First-principles data

Formula, Symmetry, Method, Cell volume per atom [A^3/atom]
Hf₅Te₄, "I4/m, no. 87", PET-OMAD-S (machine-learned potential), 23.4